Crystal & Space group & Method & Result \\
\hline
orthorhombic perovskite NaCoF₃ & - & r2SCAN+U & mean on site force constant (Na) 52 N/m; mean on site force constant (Co) 217 N/m; mean on site force constant (F) 98 N/m \\
K6MnS4 & P63mc & r2SCAN+rVV10 & mean on site force constant (K) 36 N/m; mean on site force constant (Mn) 107 N/m; mean on site force constant (S) 70 N/m \\
orthorhombic Cu₃TaTe₂Se₂ & Cmm2 & r2SCAN+rVV10 & mean on site force constant (Cu) 80 N/m; mean on site force constant (Ta) 325 N/m; mean on site force constant (Te) 146 N/m; mean on site force constant (Se) 150 N/m \\
rhombohedral ScInF₆ & R-3 & r²SCAN & mean on site force constant (Sc) 316 N/m; mean on site force constant (In) 350 N/m; mean on site force constant (F) 120 N/m \\